DFT results

[DD-r2SCAN] alpha-Al2O3 [R-3c], Cl on O's site next to Si on Al's site, in its lowest form at each charge (remark: not checked against measurements): relaxation volume in charge state 0 = 18.7 Å³, formation energy sensitivity to equibiaxial tensile strain in the (001) plane for the defect with charge 0, ∂E_form/∂ε = -546 meV/%, dE_f/dε for uniaxial stress ∥ [100] (ε > 0 in tension, q = 0, min. over orientations) = -225 meV/%, maximum ∂E_form/∂ε over orientations, uniaxial tension along [100] with lateral relaxation, charge state 0 = -163 meV/%
[DD-PBE0 on HSE06 geometries] wurtzite GaN [P6_3mc], Mg-for-Ga substitution next to a Cd-for-Ga substitution (Mg(Ga)–Cd(Ga)), charge -1, spin 1/2, about Cs symmetry, nucleus: Ga with 4 N at 1.93 to 1.96 Å, 5.12 Å from the atom with the most spin, mean of 2 alike (remark: the isotropic part lacks core polarization): A_iso(⁶⁹Ga) = -10.4 MHz, ⁶⁹Ga anisotropic hyperfine parameter b (A∥ = a + 2b) = 1.93 MHz
[HSE06] monoclinic Ga2O3, interstitial Li atom next to a Zn-for-Ga substitution (Li(i)–Zn(Ga)), ground-state configuration in each charge state (remark: the supercell may bias an open shell's anisotropy; its two charges lie on unlike sites or axes; a charge isn't stable at this strain; not checked against measurements): (+1/0) charge transition level above the VBM at -2% biaxial strain in the (001) plane = 0.432 eV
[r2SCAN+rVV10] CoCl2 (10-14) with one CoCl2 unit added, added Co atom (originally bonded to 4 Cl) carrying 1 PEt3, A = 1.49 nm² per surface cell: q_Bader(Co) = 1.02 e, total Bader charge of the ligands = 0.29 e, outward atomic displacement of Co = 0.85 Å, bond length from the Co atom to its nearest bonded surface atom = 2.23 Å, number of unbroken bonds between the Co atom and the surface = 3
[RPBE on rescaled r2SCAN geometries] IrAl [Pm-3m], free-standing 0.43 nm thick (111) film, 5 atomic layers, both faces Al-terminated, 300 K, current along [1-21] (remark: not checked against measurements): ballistic conductance per unit width G/W = 3.39 G₀/nm, ballistic conductance per unit area = 0.601 ×10¹⁵ S/m², area-normalized ballistic conductance relative to bulk = 1.84, σ/σ_bulk (same constant τ) = 0.930
[r2SCAN on r2SCAN+rVV10 geometries] α-cristobalite SiO2(101) with 4.9 single silanols per nm², surface O atom (bonded to H and Si, and to Zr of the adsorbate; donating an H bond to O; 0.1 Å above the adsorbate-free surface's top heavy atom) beside the adsorbed product of the step O-Zr(NMe2)3* + O3 → O-Zr(NMe2)2(NMeCH2-OOOH)* (earlier: Zr(NMe2)4 binds at O-H and loses NMe2 as HNMe2), coverage 0.61 per nm² (remark: the product may have lower forms): ground-state QTAIM charge of O = -1.49 e, Bader atomic charge q(O) in the core-hole final state, hole charge counted = -0.91 e
[RPBE//r2SCAN+rVV10] otherwise hydrogen-covered, 2×1-reconstructed (001) surface of silicon, reaction Ga(CH3)2* + H* → GaCH3* + CH4(g) (elimination from an adsorbed fragment; the group's CH3 leaves with the other site's H, and its Ga atom bonds to that site) at the two atoms of one dimer (Si-Ga(CH3)2 and Si-H), lateral cell size 2.36 nm² (remark: not checked against measurements): reaction energy to the separated products = 0.48 eV, ΔE_rxn to the adsorbed products, prior to product desorption = 0.64 eV, desorption energy E_des of the gaseous product = -0.16 eV
[HSE06] cubic Y2O3 [Ia-3], Ge on Y's site next to Si on Y's site, in its lowest form at each charge (remark: not checked against measurements): relaxation volume ΔV_rel of the -2 charge state, Fermi energy at the valence band edge = 5.2 Å³, relaxation volume for q = -2, E_F at the CBM = -4.0 Å³, lowest (most negative or least positive) strain derivative of the formation energy among defect orientations, (001) biaxial tension, charge state -2, Fermi level at the valence band maximum = -63 meV/%, maximum dE_f/dε over defect orientations for biaxial tensile strain in the (001) plane, q = -2, E_F at the VBM = -43 meV/%, lowest slope of formation energy vs. tensile strain among defect orientations, uniaxial stress along [110], charge -2, Fermi level at the valence band maximum = -104 meV/%, max. dE_f/dε over orientations (uniaxial stress ∥ [110], tensile ε > 0, q = -2, E_F = E_VBM) = 53 meV/%